Simulation summary

Calculations on AgCu<sub>2</sub>GeS<sub>4</sub> (space group I-42m) with r²SCAN yield a zz component of the Ag electric-field-gradient tensor in its principal axis system of 4.15 ×10²¹ V/m², an Ag-site field-gradient asymmetry parameter of 0.00, a zz component of the Cu electric-field-gradient tensor in its principal axis system of -0.31 ×10²¹ V/m², a Cu-site field-gradient asymmetry parameter of 0.00, a magnitude of e²qQ/h at the Cu site of 1.64 MHz and a highest Cu NQR frequency of 0.819 MHz. Calculations on Ag<sub>8</sub>Se<sub>6</sub>Si (space group Pmn2<sub>1</sub>) with HSE06 yield a calculated smallest valence-to-conduction band separation at the same k-point of 1.02 eV and a calculated band gap with SOC of 0.93 eV. Experiment gives Ag8Se6Si (β'') an optical gap of 0.97 eV (295 K, absorption edge). Calculations on Ag<sub>2</sub>O<sub>7</sub>V<sub>2</sub> (space group C2/m) with r²SCAN yield a net spin moment of 0.00 Bohr magnetons per atom. Calculations on Cs2PbZnO4 (space group I-4) with r²SCAN yield a m<sub>e</sub>* (∥ ab) of 0.46 m₀ and an electron effective mass along c of 0.41 m₀. Calculations on BrCl<sub>3</sub>PtTl<sub>2</sub> (space group Amm2) with r²SCAN+rVV10 shifted to the HSE06 gap yield a refractive index at 589 nm for light polarized along a of 2.01, a n (E ∥ b, λ = 589 nm) of 2.13 and a refractive index n in the crystallographic c direction at λ = 589 nm of 2.12. With r²SCAN, we obtain for Mn<sub>2</sub>RuTi<sub>3</sub> (space group P4/mmm) a site-resolved magnetic moment (Mn) of 2.09 μB and a site-resolved magnetic moment (Ru) of 0.16 μB. With r²SCAN, we obtain for MgRh6As4 (space group P-6m2) a lightness (L*) of 74, an a* of 1, a yellowness (b*) of -2 and a CIELAB chroma C* of 3. Calculations on Au<sub>9</sub>Ca<sub>3</sub>Sb<sub>2</sub> (space group Immm) with r²SCAN yield a Ca 3d partial density of states at the Fermi level per eV per Ca atom of 0.24, an Au 5d partial density of states at the Fermi level per eV per Au atom of 0.070, a Sb 5s partial density of states at the Fermi level per eV per Sb atom of 0.037 and a Sb 5p partial density of states at the Fermi level per eV per Sb atom of 0.56. Calculations on Ni<sub>9</sub>Si<sub>2</sub>Ta (space group P4/mmm) with r²SCAN yield a bare intraband plasma frequency ħω_p of 2.29 eV, a lowest principal unscreened plasma frequency of 1.23 eV, a ħω of the lowest plasmon of 19.33 eV, a localized surface plasmon resonance quality factor −ε<sub>1</sub>/ε<sub>2</sub> at 633 nm of 0.18, a solar absorptivity of the opaque material of 38 % and a T<sub>lum</sub> (film thickness 10 nm) of 17 %. Calculations on cubic CuIr<sub>2</sub>S<sub>4</sub> with r²SCAN yield an interband contribution to ε<sub>2</sub> at 0.5 eV of 30, an interband contribution to ε<sub>2</sub> at 0.75 eV of 12, an interband contribution to ε<sub>2</sub> at 1 eV of 2.0, an interband contribution to ε<sub>2</sub> at 1.25 eV of 1.9, an interband contribution to ε<sub>2</sub> at 1.5 eV of 3.6 and an interband contribution to ε<sub>2</sub> at 2 eV of 5.2. With r²SCAN+rVV10, we obtain for Cs5AuPoO2 (space group P4/mmm) a ΔE<sub>f</sub> of -1.18 eV/atom. With r²SCAN+U, we obtain for BiCr<sub>2</sub>O<sub>6</sub>Y (space group R3) a m<sub>e</sub>* (∥ ab) of 1.1 m₀ and an electron effective mass along c of 0.33 m₀. Calculations on Au<sub>5</sub>GaZn (space group Cmcm) with r²SCAN yield a ΔE<sub>f</sub> of -0.13 eV/atom. Calculations on MoRh<sub>6</sub>Zn<sub>5</sub> (space group Cmmm) with r²SCAN yield a density of states at the Fermi level of 0.35 per eV per atom. With r²SCAN, we obtain for C<sub>2</sub>PSe<sub>3</sub>Y<sub>6</sub> (space group C2/m) a mean Bader charge on yttrium atoms of 1.83 e, a mean Bader charge on carbon atoms of -2.33 e, a mean Bader charge on phosphorus atoms of -1.94 e and a mean Bader charge on selenium atoms of -1.45 e. Calculations on Ca<sub>4</sub>GaNi<sub>3</sub> (space group Pmm2) with r²SCAN yield a per-atom electron population of the occupied Ni(3d) states of 9.1, an occupied Ni 3d band centre relative to E<sub>F</sub> of -1.64 eV, a per-atom electron population of the occupied Ga(4s) states of 1.6, an occupied Ga 4s band centre relative to E<sub>F</sub> of -6.37 eV, a per-atom electron population of the occupied Ga(4p) states of 3.1 and an occupied Ga 4p band centre relative to E<sub>F</sub> of -2.03 eV. With r²SCAN, we obtain for Mn22SiC6 (space group Fm-3m) a minimum Mn–C interatomic distance of 2.04 Å, a nearest-neighbour spacing d(Mn–Mn) of 2.45 Å and a minimum Mn–Si interatomic distance of 2.55 Å. With r²SCAN, we obtain for Ru<sub>3</sub>Y<sub>2</sub>Zn (space group R-3m) a zz component of the Zn electric-field-gradient tensor in its principal axis system of -6.15 ×10²¹ V/m², a Zn-site field-gradient asymmetry parameter of 0.00, a magnitude of e²qQ/h at the Zn site of 18.1 MHz and a highest Zn NQR frequency of 5.44 MHz. With r²SCAN, we obtain for Ca<sub>2</sub>MgRu<sub>2</sub> (space group Immm) a V/N of 21.8 Å³ per atom. With r²SCAN+rVV10, we obtain for K3PaPu2Se6 (space group C2/m) a V/N of 30.1 Å³ per atom. With r²SCAN, we obtain for ScGaO3 (space group P63cm) an electron effective mass m* of 0.46 m₀. Calculations on CeIBr (space group P63/mmc) with r²SCAN+rVV10 yield a ΔE<sub>f</sub> of -1.73 eV/atom. Calculations on Al<sub>2</sub>GaTi (space group I4/mmm) with r²SCAN yield a density of states at the Fermi level of 0.36 per eV per atom. Calculations on Ba<sub>2</sub>BrP<sub>7</sub> (space group P2<sub>1</sub>/m) with r²SCAN + SOC yield an energy separation of the spin-split valence bands of 0.00 meV, a linear-in-k valence-band spin-splitting parameter of 0.00 eV Å, a spin-splitting energy ΔE (CB) of 0.00 meV and a linear spin-splitting coefficient of the conduction band of 0.00 eV Å. With r²SCAN, we obtain for AgPdScY (space group F-43m) a density of states at the Fermi level of 0.71 per eV per atom. Calculations on Cr7(PO4)6 (space group P-1) with r²SCAN+U yield a 44 component of the elastic stiffness tensor in Voigt notation of 92.1 GPa, a 55 component of the elastic stiffness tensor in Voigt notation of 52.2 GPa, a 66 component of the elastic stiffness tensor in Voigt notation of 60.6 GPa, a 14 component of the elastic stiffness tensor in Voigt notation of -20.5 GPa, a 15 component of the elastic stiffness tensor in Voigt notation of -12.6 GPa and a 16 component of the elastic stiffness tensor in Voigt notation of 0.5 GPa. With r²SCAN, we obtain for AlLa<sub>2</sub>Pt<sub>6</sub> (space group P-3m1) a mean interband ε″ (800–2500 nm) of 29. Calculations on AgBiCa<sub>2</sub>S<sub>4</sub> (space group Fmm2) with r²SCAN yield a per-atom electron population of the occupied Ag(4d) states of 9.9, a band center ε_4d − E<sub>VBM</sub> of occupied Ag states of -3.18 eV, a per-atom electron population of the occupied Bi(6s) states of 1.9, a band center ε_6s − E<sub>VBM</sub> of occupied Bi states of -10.69 eV, a per-atom electron population of the occupied Bi(6p) states of 2.2 and a per-atom electron population of the occupied S(3p) states of 5.1. Calculations on K<sub>4</sub>Mo<sub>3</sub>O<sub>7</sub>(O<sub>2</sub>)<sub>4</sub>·2H<sub>2</sub>O (space group P-1) with r²SCAN + SOC yield an energy separation of the spin-split valence bands of 0.00 meV, a linear-in-k valence-band spin-splitting parameter of 0.00 eV Å, a spin-splitting energy ΔE (CB) of 0.00 meV and a linear spin-splitting coefficient of the conduction band of 0.00 eV Å. Calculations on Ba<sub>3</sub>Br<sub>4</sub>EuF<sub>4</sub> (space group P4mm) with r²SCAN+rVV10 yield a zz component of the Eu electric-field-gradient tensor in its principal axis system of 6.18 ×10²¹ V/m², a Eu-site field-gradient asymmetry parameter of 0.00, a magnitude of e²qQ/h at the Eu site of 135 MHz and a highest Eu NQR frequency of 40.5 MHz. Calculations on Y₃IrPtAgIn₃ (space group P-6) with r²SCAN yield a mean Bader charge on yttrium atoms of 1.71 e, a mean Bader charge on iridium atoms of -2.01 e, a mean Bader charge on platinum atoms of -1.77 e, a mean Bader charge on silver atoms of -0.91 e and a mean Bader charge on indium atoms of -0.14 e. With r²SCAN, we obtain for BFe<sub>3</sub>Ga (space group C2/m) a mean Bader charge on iron atoms of 0.24 e, a mean Bader charge on gallium atoms of -0.05 e and a mean Bader charge on boron atoms of -0.67 e.